formula	space group	case	theory	remark	result
RuSeTe (001) surface	P21/c, no. 14	12.3-Å-thick slab	HISS+SOC	-	ionization potential 5.5 eV
MgCdHg3S5 (11-20) surface	R3m, no. 160	8.3-Å-thick slab	PBEsol+D3	doubtful: it includes the strain energy of another functional's geometry	surface energy 0.6 J/m2
Sr3PbTe4	Pmmm, no. 47	point defect v_Pb×, 32-atom supercell	r2SCAN	doubtful	net spin moment of the cell 0.338 μB; largest spin moment on one atom 0.229 μB
YbPdZn	-	slab model of the (001) surface, about 8 Å thick, with lanthanum in place of the outermost ytterbium	HSE06	-	density of states within about 0.2 eV of the Fermi level 0.484 states/eV per atom
Ca4BiTe2Br (100) surface	I4/mmm, no. 139	6.3-Å-thick slab	r2SCAN	-	electron affinity 2.6 eV
Ca2Pt2In	C2/c	Ni substituting for Pt, 8.33% Ni	r2SCAN	-	lattice constant a 10.07 Å; lattice constant b 5.688 Å; lattice constant c 8.112 Å; mean distance from the doped site to its 10 nearest neighbours 2.957 Å; change in volume per atom -0.576 %
ScPd14Zn	P4/mmm	-	HSE06	-	density of states within about 0.4 eV of the Fermi level 0.725 states/eV per atom; shear modulus (Hill average) 37.08 GPa; Young's modulus (Hill average) 103.5 GPa; elastic constant C11 242.2 GPa; elastic constant C12 101.2 GPa; elastic constant C13 153.9 GPa
Be4SiC3N8	C2	-	PET-OMAD-S+D3(BJ) (machine-learned potential)	-	bulk modulus 295 GPa